Q: What does PBE0-D3(BJ) give for the gas-phase reaction LaCl3 → LaCl2 + Cl?
A: The d$_{reactant}$(La-Cl), leaving ligand is 2.573 angstrom, the total Wiberg-Mayer bond order to the leaving ligand is 1.01, the relaxed stretching force constant of the bond being broken is 160 N/m, the atoms-in-molecules (AIM) charge on the leaving ligand in the reactant is -0.70 e and the electronic bond dissociation energy without fragment relaxation is 517 kJ mol⁻¹.